## C13H9N3O6S2 (space group P-1)
r2SCAN+rVV10 results
electron DOS effective mass: 6.2 m0
conduction band effective density of states Nc at 300 K: 3.8e+20 cm^-3
E_CB2 − E_CB1: 0.00 eV
hole effective mass mh*: 37 m0
valence band DOS mass: 16 m0
effective DOS Nv (T = 300 K): 1.7e+21 cm^-3

## tetragonal yttrium oxyfluoride (space group P4/nmm, no. 129)
r2SCAN meta-GGA results
electron DOS effective mass: 0.57 m0
conduction band effective density of states Nc at 300 K: 1.1e+19 cm^-3
E_CB2 − E_CB1: 0.86 eV
hole effective mass mh*: 1.9 m0
valence band DOS mass: 10 m0
effective DOS Nv (T = 300 K): 7.9e+20 cm^-3